{"compound": "gas-phase reaction e + SiOFBr → SiOF + Br⁺ + 2e", "method": "r2SCAN-D4//ωB97X-D3(BJ)", "remark": "not checked against measurements", "minimum energy thermochemically required for the reaction at 0 K [eV]": 15.45}
{"compound": "reaction Mo(C2H4)(CO)3(g) + e⁻ → Mo(CO)3⁺(g) + C2H4(g) + 2e⁻", "method": "PBE0-D3(BJ)//ωB97X-D3(BJ)", "remark": "not checked against measurements", "minimum energy thermochemically required for the reaction at 0 K [eV]": 9.41}
{"compound": "dissociative attachment process e + MoF2Cl3 → Cl⁻ + MoF2Cl2 in the gas phase", "method": "PBE0-D3(BJ)//ωB97X-D3(BJ)", "remark": "not checked against measurements", "minimum energy thermochemically required for the reaction at 0 K [eV]": -1.23}
{"compound": "TiF2⁻ + H dissociation channel of electron attachment to an isolated TiHF2 molecule", "method": "B2GP-PLYP-D3(BJ)//ωB97X-D3(BJ)", "remark": "not checked against measurements", "minimum energy thermochemically required for the reaction at 0 K [eV]": 1.69}
{"compound": "gas-phase dissociative ionization e⁻ + Ru(allyl)2 → Ru(allyl) + allyl⁺ + 2 e⁻", "method": "r2SCAN-D4//ωB97X-D3(BJ)", "remark": "not checked against measurements; a ground state's spin is unsure", "minimum energy thermochemically required for the reaction at 0 K [eV]": 11.45}
{"compound": "gas-phase dissociative electron attachment e⁻ + SiMe3Et → SiMe2Et + CH3⁻", "method": "PBE0-D3(BJ)//ωB97X-D3(BJ)", "remark": "not checked against measurements", "minimum energy thermochemically required for the reaction at 0 K [eV]": 3.86}
{"compound": "gas-phase dissociative electron attachment e⁻ + Te(OMe)2 → Te(OMe)⁻ + OCH3", "method": "CCSD(T)//ωB97X-D3(BJ)", "remark": "not checked against measurements", "minimum energy thermochemically required for the reaction at 0 K [eV]": 0.57}
{"compound": "gas-phase dissociative electron attachment e⁻ + TiCl(OMe) → TiCl⁻ + OCH3", "method": "ωB97M-V//ωB97X-D3(BJ)", "remark": "not checked against measurements", "minimum energy thermochemically required for the reaction at 0 K [eV]": 3.58}
{"compound": "gas-phase ion-pair formation e⁻ + Si(iPr)Cl2 → Si(iPr)Cl⁺ + Cl⁻ + e⁻", "method": "r2SCAN-D4//ωB97X-D3(BJ)", "remark": "not checked against measurements", "minimum energy thermochemically required for the reaction at 0 K [eV]": 8.04}
{"compound": "gas-phase ion-pair formation e⁻ + Hdmae → (CH3)2NCH2CH2⁺ (rearranged) + OH⁻ + e⁻", "system": "parent molecule: 2-dimethylaminoethanol", "method": "ωB97M-V//ωB97X-D3(BJ)", "remark": "not checked against measurements", "minimum energy thermochemically required for the reaction at 0 K [eV]": 7.02}
{"compound": "gas-phase dissociative electron attachment e⁻ + GeMe2Br → GeMe2⁻ + Br", "method": "B2GP-PLYP-D3(BJ)//ωB97X-D3(BJ)", "remark": "not checked against measurements", "minimum energy thermochemically required for the reaction at 0 K [eV]": 2.10}
{"compound": "the gas-phase dissociative ionization e⁻ + ZrCl3(OAc) → ZrCl2(OAc) + Cl⁺ + 2 e⁻", "method": "r2SCAN-D4//ωB97X-D3(BJ)", "remark": "not checked against measurements", "minimum energy thermochemically required for the reaction at 0 K [eV]": 17.82}
{"compound": "the gas-phase dissociative electron attachment e⁻ + MnI(CO)4 → Mn(CO)4⁻ + I", "method": "ωB97M-V//ωB97X-D3(BJ)", "remark": "not checked against measurements; far from the other functionals; the double hybrid and the other functionals disagree", "minimum energy thermochemically required for the reaction at 0 K [eV]": 0.91}
{"compound": "the gas-phase dissociative ionization e⁻ + AlMe(OSiH3) → Al(OSiH3)⁺ + CH3 + 2 e⁻", "method": "ωB97M-V//ωB97X-D3(BJ)", "remark": "not checked against measurements", "minimum energy thermochemically required for the reaction at 0 K [eV]": 10.24}
{"compound": "gas-phase electron-impact dissociative ionization Rh(CO) + e⁻ → CO⁺ + Rh + 2e⁻", "method": "ωB97M-V//ωB97X-D3(BJ)", "remark": "not checked against measurements; a ground state's spin is unsure; an atom's spin-orbit lowering may be too small", "minimum energy thermochemically required for the reaction at 0 K [eV]": 16.36}
{"compound": "gas-phase ion-pair formation e⁻ + GaMe2(nBu) → GaMe2⁺ + nBu⁻ + e⁻", "method": "PBE0-D3(BJ)//ωB97X-D3(BJ)", "remark": "not checked against measurements", "minimum energy thermochemically required for the reaction at 0 K [eV]": 9.01}